Calculated properties

We ran rev-vdW-DF2 on MoO2Br on Mo(110) (remark: some starts fell apart, so it may be short-lived) and found that its ΔZPE_ads is 0.01 eV, its Bader charge on the adsorbate (net) is -1.94 e, its ΔWF on adsorption, 1.12 nm² per adsorbate is -0.29 eV and its highest unscaled harmonic adsorbate frequency ω_max is 435 cm^-1.
When RuOF3 on Ru(0001) is calculated with rev-vdW-DF2, the ΔZPE_ads is 0.03 eV, the Bader charge on the adsorbate (net) is -1.19 e, the ΔWF on adsorption, 1.02 nm² per adsorbate is 0.67 eV and the highest unscaled harmonic adsorbate frequency ω_max is 637 cm^-1.